{"formula": "hexagonal Hf3Si5", "sg": "P-62m", "xc": "r2SCAN", "density [g/cm³]": 8.667, "mean distance to the nearest neighbour [Å]": 2.533, "lattice constant a [Å]": 6.331, "lattice constant c [Å]": 3.731, "mean distance from the Hf site to its 10 nearest neighbours [Å]": 2.824}
{"formula": "ZrNb3C4", "sg": "Cmmm", "xc": "r2SCAN", "density [g/cm³]": 7.448, "mean distance to the nearest neighbour [Å]": 2.251, "lattice constant a [Å]": 6.416, "lattice constant b [Å]": 9.068, "lattice constant c [Å]": 3.203, "mean distance from the Nb site to its 6 nearest neighbours [Å]": 2.256}